Simulation summary

compound  symmetry  system  method  remark  result  experiment
Al3 As1 Ga2 P4  Cm, monoclinic  -  PBEsol  -  a 12.89 Å; unit-cell edge length b 3.888 Å; cell length c 9.526 Å  -
Co1 Ni2 Pt1 Si4  Pm, monoclinic  -  PW91  -  DOS near EF (about ±0.4 eV) 0.316 states/eV per atom  -
Al1 As3 Ga1 In1  Cm, monoclinic  -  PBE  -  electron effective mass m* 0.03 mₑ  -
(101̄0) Co1 Mn1 S2 surface  P3̄m1, trigonal  5.7 Å film  PET-OMat-S (machine-learned potential)  -  γ_surf 0.45 J m⁻²  -
(100) As4 In5 P1 surface  I4̄m2, tetragonal  8.6 Å film  LDA  doubtful: it includes the strain energy of another functional's geometry  γ_surf 0.65 J m⁻²  -
O9 Pb3 Ti2 Zr1  P4mm, tetragonal  neutral vacancy on the Pb sublattice (site 3 of 3), 30-atom cell  PBE+U  doubtful: the moment doesn't fit the electron count, so bands are partly filled on this k-mesh  M_tot per cell 0.955 μB; maximum local spin moment 0.110 μB  -
(100) K3 O2 Pt1 surface  P4₂/mnm, tetragonal  12.5 Å film  rev-vdW-DF2  doubtful: it includes the strain energy of another functional's geometry  γ_surf 0.57 J m⁻²  -
TaNbCN  R3m  (11-20) surface, 6.3 Å film  PET-OMat-S (machine-learned potential)  -  γ_surf 2.48 J m⁻²  -
LiAg3O2  Ibam  Cd substituting for Li, 1 in 4  revPBE  doubtful: it includes the strain energy of another functional's geometry  substitutional energy 2.16 eV  -
(100) C3 Ge2 Si4 Sn1 surface  I4̄m2, tetragonal  6.9 Å film  LDA  doubtful: it includes the strain energy of another functional's geometry  γ_surf 1.34 J m⁻²  -
Li2 Nb1 O6 Ta1  R3, rhombohedral  -  PBE  -  computed maximum bandgap in the neighbourhood of the Fermi energy 3.522 eV; computed highest occupied to lowest unoccupied eigenvalue gap 3.522 eV  -
(110) cadmium oxide surface  Fm3̄m, cubic  10.1 Å film  PBE  -  work function Φ 4.95 eV  -
Co1 Cu1  P6̄m2, hexagonal  -  PBEsol  -  volume per atom 10.9 Å3/atom  -
(110) Al3 Co1 Ti2 surface  P4mm, tetragonal  8.2 Å film  PBEsol  -  DOS near EF (about ±0.2 eV) 0.894 states/eV per atom  -
2H-molybdenum ditelluride  -  -  GLLB-SC  doubtful  directional harmonic mean hole mass ⟨1/mh*⟩⁻¹ 1.513 mₑ  -
strontium digallide  P6/mmm, hexagonal  Ba dopant on a Sr site, 1 in 8  vdW-DF-C09  -  DOS near EF (about ±0.4 eV) 0.426 states/eV per atom  -
(100) Co1 Ge1 Ni1 Si1 surface  P2₁, monoclinic  9.2 Å film  PBE  -  mean distance to the closest neighbouring atom 2.301 Å; geometric slab thickness excluding atomic radii 8.518 Å; smallest interatomic separation 2.217 Å  -
C2 Si1 Ti1  P6₃mc, hexagonal  -  PET-OMat-S (machine-learned potential)  -  formation energy per atom -0.08 eV atom⁻¹  -
S2 Se2 Ta1 Zr1  Pm, monoclinic  -  r2SCAN+D3(BJ)  -  volume per atom 22.2 Å3/atom  -
Ni  Fm-3m  (110) surface, 11.2 Å film  PBE  -  magnetic moment per atom 0.67 μB/atom  -
Al1 In1 N4 Sc2  Pmmm, orthorhombic  -  PBE  -  average distance between In and its 6 nearest neighbours 2.334 Å  -
B2 Co3 Fe1  Fmm2, orthorhombic  Ru dopant on a Fe site, 1 in 6  r2SCAN  -  DOS near EF (about ±0.4 eV) 0.591 states/eV per atom; spin polarisation in the vicinity of the Fermi level -54.31 %; M_tot per cell 37.99 μB; maximum local spin moment 2.668 μB  -
parascandolaite (potassium magnesium fluoride)  -  neutral vacancy on the F sublattice, 40-atom cell  mBJ  -  computed highest occupied to lowest unoccupied eigenvalue gap 6.325 eV  -
rutile MgF2  P42/mnm  -  PBEsol  -  formation energy per atom -3.53 eV atom⁻¹  formation enthalpy -1124.2 kJ/mol (sellaite, 298.15 K)
Pd2Ni3  -  (100) film, about 7 Å thick ({211} on the underlying cubic axes)  WC  -  DOS near EF (about ±0.2 eV) 1.648 states/eV per atom; spin polarisation in the vicinity of the Fermi level -78.59 %; maximum local spin moment 0.857 μB  -
(001) Ge1 Si2 surface  C2/m, monoclinic  4.5 Å film, hydrogen-capped  LDA  -  conduction band minimum below the vacuum level 3.15 eV  -
2D layered cesium antimony iodide  -  -  PBE  -  formation energy per atom -1.06 eV atom⁻¹  -
(112̄0) As1 Cd2 Cl1 surface  P3m1, trigonal  9.0 Å film  PW91  doubtful: it includes the strain energy of another functional's geometry  γ_surf 0.10 J m⁻²  -
Al5 Bi1 Sb4  I4̄m2, tetragonal  Se dopant on a Bi site, 1 in 5  PET-OMat-S (machine-learned potential)  -  substitutional energy -1.07 eV  -
Hf1 S2 Se2 Sn1  Cm, monoclinic  two-dimensional crystal, 2 layers  PBE+D3(BJ)  doubtful  work function Φ 6.03 eV  -
Ga1 In3 Se2 Te2  P3m1, trigonal  -  PBE+D3(BJ)  -  a 4.113 Å; cell length c 16.95 Å  -
(110) Mg1 Pb2 Se1 Te2 surface  I4mm, tetragonal  12.6 Å film  PBEsol  -  conduction band minimum below the vacuum level 4.02 eV  -